Calculations on H$_{O}$ (site 3 of 7) in Al$_2$Ti$_2$GeO$_9$ (C2/m) (1 in 18) with HSE06 yield a substitution energy of 3.2 eV.
Calculations on neutral V$_{Al}$ (site 2 of 2) in Sr$_3$Al$_2$Hf$_3$O$_{12}$ (R3) (40-atom cell) with HISS yield a computed widest gap near the Fermi level of 3.844 eV, a computed gap between filled and empty levels of 0.000 eV, a net spin moment of the cell of 3 μB and a largest spin moment on one atom of 0.641 μB.
With r²SCAN, we obtain for neutral Sc$_{Al}$ in MgScAlO$_4$ (Imma) (28-atom cell, from the pure elements) a formation energy of -0.9 eV.
With HSE06, we obtain for Pb$_2$Sn$_2$HgS$_5$ (Cm) a computed band gap of 1.0 eV.
With HSE06, we obtain for a neutral Mg-on-Al antisite in Mg4La5Al (P4/mmm) (40-atom cell) a density of states within about 0.4 eV of the Fermi level of 0.814 states/eV per atom.
With GGA-PBEsol, we obtain for β-lead dioxide(100) surface (P4$_2$/mnm) (5.0 Å film) an ionization potential of 7.7 eV.
Calculations on Pt$_4$Cu$_3$ (I4/mmm) with r2SCAN+SOC yield a density of states within about 0.4 eV of the Fermi level of 0.793 states/eV per atom.
With r2SCAN+SOC, we obtain for ZrTi$_3$Pt$_4$Pd$_8$ (I4/mmm) a formation energy of -0.8 eV/atom.
Calculations on neutral V$_{Y}$ (site 1 of 2) in Y$_2$Cu$_2$GeSn (P3m1) (24-atom cell) with GGA-PBEsol yield a density of states within about 0.4 eV of the Fermi level of 0.387 states/eV per atom.
Calculations on a (101) surface slab of Pt$_4$AgCu$_5$ (about 8 Å thick ({501} on the underlying tetragonal axes), with Ni for the outermost Cu) with r²SCAN yield a density of states within about 0.2 eV of the Fermi level of 0.715 states/eV per atom, a spin polarisation near the Fermi level of -9.46 % and a largest spin moment on one atom of 1.049 μB.
Calculations on a (100) surface slab of ZrAuCu (about 8 Å thick, with Pt for the outermost Au) with WC (remark: doubtful) yield a magnetic moment of 0.0 μB/atom.
With r²SCAN, we obtain for FeSN (Pmn2$_1$) a formation energy of -0.1 eV/atom.